DFT results

Calculations on a (100) film of LaCoNiP2 (about 8 Å thick) with DFT (PBEsol) yield a mean density of states in a window of roughly ±0.2 eV centred on E$_F$ of 0.632 states/eV per atom and a largest atomic spin magnetic moment of 0.000 μ_B. With M06-SX, we obtain for In$_5$Ga$_2$P$_2$As$_5$ (Imm2) a calculated largest gap near E$_F$ of 0.980 eV and a calculated HOMO-LUMO gap of 0.980 eV.